Calculated properties

* Br4CsCuRb in P21: r2SCAN+U+rVV10 atomic volume 34.4 Å3/atom
* AsS3Sc6Se2 in C2/m: r2SCAN formation energy from the elements -1.94 eV per atom
* I4Ta in C2/m: r2SCAN+rVV10 number of 5d electrons per tantalum atom in filled states 3.8, occupied Ta 5d band centre relative to the VBM -2.72 eV, number of 5p electrons per iodine atom in filled states 5.1, occupied I 5p band centre relative to the VBM -2.53 eV
* F6InSn in Fm-3m: r2SCAN CIE L* 44, CIELAB red-green coordinate a* -7, yellowness (b*) 19, metric chroma C*_ab 20
* Nb3Be3Ga2 in Cmcm: r2SCAN shortest Be–Be distance 2.07 Å, distance between the nearest beryllium and gallium atoms 2.27 Å, distance between the nearest niobium and beryllium atoms 2.56 Å
* C3CsN3Re in Fm-3m: r2SCAN average net Bader charge per Cs atom 0.92 e, average net Bader charge per Re atom 1.81 e, average net Bader charge per C atom 0.63 e, average net Bader charge per N atom -1.54 e
* ClHSeTl2 in P21/m: r2SCAN+rVV10 energy above hull (E_hull) 36 meV/atom, crystal binding energy relative to isolated atoms 2.81 eV per atom, calculated density 6.74 g/cm3, heat of formation with spin-orbit effects included -0.538 eV per atom
* Ag4LaMg6 in P-6m2: r2SCAN ε_2^inter(0.5 eV) 110, ε_2^inter(0.75 eV) 59, ε_2^inter(1 eV) 32, ε_2^inter(1.25 eV) 25, ε_2^inter(1.5 eV) 19, ε_2^inter(2 eV) 10